amorphous ternary oxide containing indium and gallium in a mole ratio of 3 to 1, In atom (bonded to 5 O at 2.12 to 2.22 Å) (the lower in coupling of 2 such), pristine structure from quench run 8; r²SCAN with semicore states (remark: such values missed their lab check, which had only other elements; a learned potential made the glass); ¹¹⁵In quadrupolar coupling constant C_Q: -149 MHz
a-InGaZnO (In:Ga:Zn = 5:1:3), In atom (bonded to 5 O; to 6 O without the defect; 3.15 Å from the defect) at interstitial H (charge +1; as a hydroxyl; nearest metals In at 2.5 Å, In at 2.6 Å, Zn at 2.6 Å, In at 2.7 Å and Zn at 2.7 Å); r2SCAN meta-GGA (remark: such values missed their lab check, which had only other elements; a learned potential made the glass); ¹¹⁵In quadrupolar coupling constant C_Q: -98 MHz; quadrupole asymmetry parameter η: 0.51
a-InGaZnO (In:Ga:Zn = 3:1:2), In atom (bonded to 5 O; 3.26 Å from the defect) at an O vacancy holding one H (charge -1; as H on metal; the missing O was bonded to 1 In and 2 Zn; nearest metals Zn at 1.8 Å, Zn at 2.0 Å, In at 2.1 Å, In at 3.3 Å and Ga at 3.4 Å); r2SCAN meta-GGA (remark: such values missed their lab check, which had only other elements; a learned potential made the glass; it may ionize in a larger cell; metals trap two of the electrons, and in HSE06 such forms are almost never as stable as charge +1); ¹¹⁵In quadrupolar coupling constant C_Q: -179 MHz; quadrupole asymmetry parameter η: 0.21
amorphous In-Ga-Zn oxide (In:Ga:Zn = 1:1:2), In atom (bonded to 5 O at 2.06 to 2.34 Å), defect-free, quenched sample 7; LAK on r²SCAN geometries (remark: such values missed their lab check, which had only other elements; a learned potential made the glass; the sign means little, as η is near 1); ¹¹⁵In quadrupolar coupling constant C_Q: -198 MHz
amorphous ternary oxide containing indium and zinc in a mole ratio of 5 to 1, In atom (bonded to 4 O at 2.00 to 2.13 Å), pristine structure from quench run 4; r²SCAN with semicore states (remark: such values missed their lab check, which had only other elements; a learned potential made the glass; the sign means little, as η is near 1); ¹¹⁵In quadrupolar coupling constant C_Q: -220 MHz
a-InGaZnO (In:Ga:Zn = 3:1:1), In atom (bonded to 5 O at 2.07 to 2.32 Å), pristine structure from quench run 8; r²SCAN with semicore states (remark: such values missed their lab check, which had only other elements; a learned potential made the glass); ¹¹⁵In quadrupolar coupling constant C_Q: 236 MHz
amorphous ternary oxide containing indium and zinc in a mole ratio of 1 to 5, In atom (bonded to 6 O at 2.11 to 2.31 Å), pristine structure from quench run 6; r²SCAN with semicore states (remark: such values missed their lab check, which had only other elements; a learned potential made the glass); ¹¹⁵In quadrupolar coupling constant C_Q: 201 MHz
amorphous ternary oxide containing indium and gallium in a mole ratio of 1 to 2, In atom (with a share of the trapped electrons; neighbours O at 2.05, 2.16, 2.40 and 2.50 Å; nearest metal In at 2.78 Å; 4.28 Å from the defect) at interstitial H (charge -1; as a hydroxyl; nearest metals Ga at 2.4 Å, Ga at 2.6 Å, In at 2.6 Å, Ga at 2.7 Å and In at 3.0 Å); r2SCAN meta-GGA (remark: such values missed their lab check, which had only other elements; a learned potential made the glass; metals trap two of the electrons, and in HSE06 such forms are almost never as stable as charge +1); ¹¹⁵In quadrupolar coupling constant C_Q: -476 MHz; quadrupole asymmetry parameter η: 0.42
a-InGaZnO (In:Ga:Zn = 1:2:1), In atom (bonded to 5 O at 2.04 to 2.35 Å), pristine structure from quench run 5; LAK on r²SCAN geometries (remark: such values missed their lab check, which had only other elements; a learned potential made the glass); ¹¹⁵In quadrupolar coupling constant C_Q: 362 MHz
a-InGaZnO (In:Ga:Zn = 10:1:1), In atom (bonded to 5 O at 2.09 to 2.22 Å), pristine structure from quench run 7; LAK on r²SCAN geometries (remark: such values missed their lab check, which had only other elements; a learned potential made the glass); ¹¹⁵In quadrupolar coupling constant C_Q: -205 MHz
amorphous InGaZnO4, In atom (bonded to 4 O; to 5 O without the defect; 2.41 Å from the defect) at an O vacancy (charge +2; the missing O was bonded to 3 In; nearest metals In at 2.1 Å, In at 2.2 Å, In at 2.4 Å, Ga at 3.2 Å and In at 3.3 Å); LAK on r²SCAN geometries (remark: such values missed their lab check, which had only other elements; a learned potential made the glass); ¹¹⁵In quadrupolar coupling constant C_Q: 93 MHz
a-InGaZnO (In:Ga:Zn = 2:1:3), In atom (bonded to 5 O; 3.77 Å from the defect) at interstitial H (charge +1; as a hydroxyl; nearest metals Zn at 2.4 Å, Zn at 2.4 Å, In at 2.5 Å, In at 2.6 Å and In at 2.7 Å); HSE06 on r²SCAN geometries (remark: such values missed their lab check, which had only other elements; a learned potential made the glass; the sign means little, as η is near 1); ¹¹⁵In quadrupolar coupling constant C_Q: -230 MHz